Calculated properties

Ti5Ru3 [P4/mmm] | hybrid DFT (HSE06) | density of states within about 0.2 eV of the Fermi level 0.501 states/eV per atom
NiAs-type SnCu [P63/mmc], +2.4% biaxial strain in the (10-10) plane, other dimensions held | HSE03 (remark: doubtful: the k-mesh, or the interpolation on it, may be too coarse) | density of states within about 0.2 eV of the Fermi level 0.302 states/eV per atom | mean Fermi velocity 12.38 10⁵ m/s